First-principles data

an extra Ti atom in amorphous Al3O3N, charge +1, Fermi level at mid-gap, mean over cells' lowest sites by HSE06 on r2SCAN geometries (remark: not checked against measurements; a learned potential made the glass) => insertion energy relative to an isolated Ti atom -3.88 eV
trimolybdenum silicide (Pm3̄n, No. 223), interstitial P diffusion by r2SCAN + harmonic transition-state theory (remark: not checked against measurements; most of the impurity would be trapped at vacancies, so a measured diffusivity would be lower) => log₁₀ D (D in m²/s) at 100 °C -8.9, log₁₀ D (D in m²/s) at 400 °C -8.1, log₁₀ D (D in m²/s) at 800 °C -7.9, Arrhenius activation energy Ea of diffusion at 400 °C 0.11 eV, log₁₀ of the diffusivity prefactor in m²/s at 400 °C -7.3
cobalt disilicide (Fm3̄m, No. 225), additional atom of carbon, having taken the site of one Co, which it pushed off by LAK + defect scattering theory (remark: not checked against measurements; less reliable, as a host atom has left its site; another form may be the real one; probably only metastable against splitting into two defects) => specific residual resistivity (dilute limit) 21.1 μΩ cm per at.%
β-Si3N4(0001) with 6.0 NH2 and 6.0 NH per nm², band of the Hf-N stretch of NH2 bonded to Hf (mixed with the rock of NH2 bonded to Hf and Si; one mode per cell) at the reacting site after the step N-HfCl3* + NH3 → N-HfCl2(NH2)* + HCl (earlier: HfCl4 binds at N-H and loses Cl as HCl), 1.5 nm² cell by rev-vdW-DF2 (remark: such values missed their lab check in r2SCAN+rVV10; the product may have lower forms; less sure, as it couples to atoms that were held) => harmonic frequency ω 490 cm^-1